Relaxed structures from a DFT study of Co substituting for Ni at the (111) twin boundary in MnP-type NiSi

They can include metastable forms and reference structures, such as a clean host or a free molecule. Learned potentials proposed many of the starting structures, and made any amorphous part.

A bicrystal and its third vector (CoNi119Si120), relaxed in r2SCAN:
240
Lattice="10.3848 6.2326 0.0032 -7.9396 6.2326 -0.0006 0.0052 0.0043 25.4015" pbc="T T T"
Ni 0.096 1.312 0
Ni -0.797 5.012 0
Ni 5.312 5.012 0
Ni -1.735 7.545 0
Ni 4.372 7.544 0
Si -4.031 7.245 1.133
Si 2.077 7.245 1.133
Si 8.186 7.245 1.133
Ni 2.177 2.554 1.3
Si -0.039 3.245 1.3
Si -2.484 4.264 1.33
Si 3.625 4.263 1.333
Ni 0.346 8.786 1.298
Ni 6.455 8.786 1.297
Si -1.87 9.477 1.3
Si 4.239 9.477 1.301
Si 1.794 10.495 1.333
Ni -4.706 5.043 1.539
Ni 1.403 5.042 1.541
Ni 7.511 5.041 1.541
Si -6.443 6.582 1.65
Si -0.335 6.582 1.651
Si 5.774 6.581 1.65
Ni -2.556 6.247 2.484
Ni 3.552 6.247 2.485
Ni 9.66 6.247 2.484
Ni -1.7 2.528 2.756
Ni -3.532 8.76 2.759
Ni 2.577 8.759 2.759
Si 2.136 2.175 3.503
Si 0.305 8.408 3.501
Si 6.412 8.406 3.5
Ni 0.425 3.694 3.667
Ni -1.406 9.926 3.668
Ni 4.702 9.927 3.668
Si -4.292 5.481 3.8
Si 1.815 5.479 3.803
Si 7.924 5.479 3.803
Si -1.824 4.501 3.885
Si 4.283 4.499 3.887
Si 2.451 10.732 3.886
Ni -6.522 6.241 3.998
Ni -0.413 6.243 4.001
Ni 5.694 6.241 3.999
Si -0.307 1.533 4.247
Si -2.139 7.766 4.247
Si 3.971 7.767 4.247
Ni -4.395 7.479 4.993
Ni 1.715 7.479 4.989
Ni 7.823 7.477 4.988
Ni -3.543 3.738 5.234
Ni 2.566 3.74 5.241
Ni 0.734 9.972 5.241
Si 0.304 3.431 5.953
Si -1.525 9.664 5.955
Si 4.585 9.662 5.955
Ni -1.403 4.963 6.177
Ni 4.708 4.963 6.171
Ni 2.879 11.193 6.168
Si -6.115 6.725 6.315
Si -0.006 6.727 6.314
Si 6.102 6.727 6.314
Si -3.653 5.73 6.386
Si 2.455 5.731 6.39
Si 8.564 5.731 6.393
Ni -0.427 1.261 6.531
Ni -2.259 7.494 6.534
Ni 3.848 7.494 6.534
Si -2.135 2.792 6.742
Si 3.973 2.794 6.753
Si 2.14 9.024 6.75
Ni 1.719 2.484 7.46
Ni -0.118 8.719 7.466
Ni 5.995 8.721 7.466
Ni -5.372 4.977 7.711
Ni 0.737 4.982 7.704
Ni 6.841 4.981 7.715
Si -1.498 4.675 8.476
Si 4.578 4.69 8.459
Si 2.758 10.92 8.455
Ni -3.238 6.209 8.693
Ni 2.862 6.214 8.706
Ni 8.982 6.219 8.701
Si 0.002 1.741 8.823
Si -1.837 7.958 8.82
Si 4.275 7.955 8.818
Si -5.468 6.975 8.901
Si 0.632 6.973 8.907
Si 6.747 6.978 8.904
Ni -2.257 2.528 9.024
Ni 3.849 2.536 9.04
Ni 2.022 8.761 9.036
Si 2.113 4.047 9.216
Si -3.962 4.05 9.201
Si 0.316 10.287 9.199
Co -0.116 3.686 9.938
Ni 5.983 3.703 9.941
Ni 4.153 9.928 9.94
Ni -7.206 6.204 10.212
Ni -1.108 6.22 10.226
Ni 5.01 6.211 10.218
Si -3.324 5.88 11.045
Si 8.899 5.885 11.048
Si 2.788 5.881 11.053
Ni -5.068 7.414 11.165
Ni 1.048 7.414 11.169
Ni 7.166 7.426 11.166
Si 0.639 1.979 11.333
Si -1.756 3.003 11.371
Si 4.321 2.979 11.398
Ni -3.991 3.673 11.404
Ni 2.115 3.668 11.415
Si -1.173 8.203 11.367
Si 4.943 8.197 11.367
Si 2.491 9.213 11.399
Ni 0.278 9.91 11.4
Si 0.37 5.189 11.544
Si -5.729 5.208 11.561
Si 6.489 5.221 11.566
Ni -1.026 1.219 12.694
Ni -1.922 4.926 12.701
Ni 4.189 4.916 12.694
Ni -2.858 7.452 12.699
Ni 3.254 7.451 12.701
Ni 2.359 11.15 12.696
Si -5.731 5.222 13.827
Si 0.38 5.222 13.817
Si 6.485 5.22 13.831
Si 0.666 1.976 14.012
Si -1.784 2.987 13.979
Si 4.327 2.988 14
Ni -3.999 3.682 13.998
Ni 2.114 3.682 14.004
Si -1.168 8.203 14.029
Si 4.94 8.205 14.03
Si 2.495 9.22 13.998
Ni 0.279 9.913 13.997
Ni -5.057 7.425 14.235
Ni 1.053 7.424 14.236
Ni 7.158 7.424 14.236
Si -3.319 5.886 14.349
Si 8.897 5.885 14.348
Si 2.791 5.884 14.351
Ni -7.207 6.225 15.173
Ni -1.094 6.219 15.176
Ni 5.012 6.221 15.183
Ni -0.123 3.708 15.45
Ni 5.988 3.706 15.459
Ni 4.156 9.941 15.458
Si -3.957 4.062 16.198
Si 2.15 4.062 16.201
Si 0.321 10.295 16.198
Ni -2.246 2.542 16.356
Ni 3.861 2.54 16.363
Ni 2.03 8.774 16.364
Si -5.47 6.987 16.497
Si 0.641 6.987 16.497
Si 6.75 6.988 16.499
Si 0.004 1.738 16.579
Si -1.826 7.965 16.582
Si 4.281 7.969 16.585
Ni -3.239 6.226 16.696
Ni 2.871 6.227 16.699
Ni 8.979 6.227 16.697
Si -1.512 4.701 16.937
Si 4.594 4.701 16.944
Si 2.763 10.936 16.943
Ni -5.368 4.989 17.686
Ni 0.741 4.989 17.688
Ni 6.849 4.989 17.688
Ni 1.721 2.495 17.937
Ni -0.11 8.728 17.936
Ni 5.999 8.729 17.937
Si -2.126 2.802 18.644
Si 3.981 2.802 18.65
Si 2.15 9.036 18.65
Ni -0.421 1.271 18.862
Ni -2.252 7.504 18.866
Ni 3.856 7.503 18.868
Si -3.645 5.739 19.008
Si 2.463 5.739 19.012
Si 8.572 5.739 19.01
Si -6.107 6.737 19.088
Si 0.001 6.737 19.088
Si 6.11 6.737 19.087
Ni -1.39 4.972 19.23
Ni 4.717 4.972 19.232
Ni 2.887 11.205 19.231
Si 0.315 3.44 19.447
Si -1.516 9.672 19.447
Si 4.592 9.672 19.448
Ni -3.533 3.747 20.157
Ni 2.574 3.747 20.161
Ni 0.743 9.98 20.16
Ni -4.384 7.487 20.411
Ni 1.724 7.487 20.411
Ni 7.832 7.487 20.41
Si -0.297 1.541 21.154
Si -2.129 7.774 21.155
Si 3.979 7.774 21.155
Ni -6.513 6.249 21.401
Ni -0.405 6.25 21.401
Ni 5.703 6.249 21.401
Si -1.816 4.508 21.511
Si 4.292 4.507 21.515
Si 2.46 10.74 21.515
Si -4.283 5.487 21.596
Si 1.824 5.488 21.6
Si 7.933 5.488 21.6
Ni 0.434 3.702 21.733
Ni -1.397 9.935 21.733
Ni 4.711 9.934 21.734
Si 2.145 2.182 21.901
Si 0.314 8.415 21.9
Si 6.422 8.415 21.899
Ni -1.69 2.535 22.639
Ni -3.522 8.768 22.642
Ni 2.586 8.768 22.642
Ni -2.547 6.254 22.917
Ni 3.561 6.254 22.918
Ni 9.669 6.255 22.917
Si -6.433 6.589 23.75
Si -0.325 6.59 23.75
Si 5.783 6.59 23.75
Ni -4.695 5.05 23.857
Ni 1.413 5.05 23.861
Ni 7.521 5.05 23.861
Ni 2.187 2.561 24.104
Si -0.029 3.253 24.101
Si -2.474 4.271 24.066
Si 3.634 4.271 24.07
Ni 0.356 8.794 24.103
Ni 6.463 8.794 24.102
Si -1.86 9.485 24.101
Si 4.248 9.485 24.101
Si 1.803 10.504 24.069
Si -4.02 7.253 24.269
Si 2.088 7.253 24.269
Si 8.196 7.253 24.268
Ni 3.486 11.249 25.401

A bicrystal and its third vector (CoNi39Si40), relaxed in r2SCAN:
80
Lattice="6.1081 0 0.0047 -1.8314 6.2326 0.0005 0.0196 0.0079 25.3886" pbc="T T T"
Ni 0.098 1.314 0.003
Ni -0.796 5.013 0.003
Si 3.91 1.014 1.137
Ni 2.179 2.556 1.301
Si -0.037 3.246 1.304
Si 3.626 4.267 1.338
Ni 1.403 5.044 1.547
Si 1.497 0.351 1.654
Ni 5.384 0.018 2.49
Ni 4.409 2.529 2.763
Si 2.136 2.178 3.504
Ni 0.425 3.697 3.673
Si 1.815 5.484 3.808
Si 4.285 4.502 3.892
Ni 1.418 0.013 4.003
Si -0.306 1.537 4.251
Ni 3.545 1.25 4.993
Ni 2.567 3.742 5.242
Si 0.307 3.431 5.96
Ni -1.402 4.963 6.181
Si 1.828 0.494 6.32
Si 2.457 5.734 6.392
Ni 5.686 1.262 6.537
Si 3.973 2.792 6.751
Ni 1.723 2.488 7.468
Ni 0.742 4.983 7.707
Si 4.609 4.671 8.483
Ni 2.884 6.209 8.697
Si 0.001 1.738 8.829
Si 2.479 0.737 8.912
Ni 3.848 2.53 9.033
Si 2.122 4.05 9.216
Co -0.105 3.69 9.934
Ni -1.094 6.214 10.222
Si 2.8 5.893 11.045
Ni 2.892 1.19 11.176
Si 0.657 1.988 11.327
Si 4.365 3 11.369
Ni 2.139 3.673 11.415
Si 0.392 5.194 11.534
Ni 5.101 1.228 12.692
Ni 4.201 4.93 12.691
Si 0.398 5.233 13.807
Si 0.688 1.987 14.001
Si 4.346 2.998 13.976
Ni 2.133 3.695 13.999
Ni 2.901 1.203 14.223
Si 2.806 5.897 14.344
Ni -1.076 6.236 15.161
Ni -0.1 3.72 15.441
Si 2.173 4.076 16.192
Ni 3.882 2.553 16.348
Si 2.493 0.764 16.484
Si 0.026 1.749 16.568
Ni 4.725 0.007 16.69
Si 4.619 4.715 16.928
Ni 0.763 5 17.68
Ni 1.744 2.507 17.925
Si 4.004 2.813 18.635
Ni 5.712 1.281 18.855
Si 2.487 5.75 19.001
Si 1.857 0.516 19.077
Ni -1.367 4.983 19.219
Si 0.338 3.449 19.437
Ni 2.6 3.757 20.15
Ni 3.58 1.266 20.399
Si -0.272 1.551 21.144
Ni 1.452 0.026 21.39
Si 4.318 4.515 21.505
Si 1.85 5.498 21.589
Ni 0.459 3.712 21.722
Si 2.171 2.193 21.89
Ni 4.445 2.543 22.633
Ni 5.42 0.03 22.906
Si 1.534 0.365 23.74
Ni 1.441 5.057 23.849
Ni 2.215 2.569 24.093
Si -0.001 3.261 24.091
Si 3.662 4.279 24.061
Si 3.947 1.028 24.259
